We ran LDA on polar orthorhombic (Pca21) HfO2 with Al on 3.12% of the cation sites and Nb on 3.12% of the cation sites (stress-free, one quasi-random Hf30AlNbO64 cell, uniform polarization reversal through the tetragonal structure) (remark: not checked against measurements; the tetragonal structure is distorted) and found that its ferroelectric switching barrier is 65.6 meV per formula unit, its energy offset of the reversed-polarization state from the starting state, without dopant migration is -0.5 meV per formula unit and its P$_{sp}$ (half the switching charge along c) is 55.2 μC/cm².